At the r2SCAN level, Co on W sites at the (211) twin boundary in C11b WSi₂ (segregation site: most open W, boundary area per solute atom = 0.85 nm²) (remark: not checked against measurements) shows a segregation energy E_seg (zero: solute substituting in bulk WSi₂, negative: bound) of -0.22 eV.